Simulation summary

low-density non-crystalline InGaZnO₄ (mass density 5.53 g/cm³), O atom (bonded to 2 In, 1 Ga and 1 Zn; 2.68 Å from the defect) at an O vacancy holding two H (charge +2; as one H on metal and a hydroxyl; the missing O was bonded to 2 In and 2 Zn; nearest metals In at 1.9 Å, In at 2.1 Å, Zn at 2.4 Å, Zn at 3.1 Å and Ga at 3.6 Å) by r2SCAN meta-GGA (remark: not checked against measurements; a learned potential made the glass; without the cell's charged background, about 0.2 eV higher per unit of positive charge; with the core hole its sign may differ) -> initial-state O 1s core-level shift (CLS) from the mean O binding energy in the defect-free film 0.94 eV, O 1s binding energy shift in the initial-state approximation, relative to the same atom without the defect 0.49 eV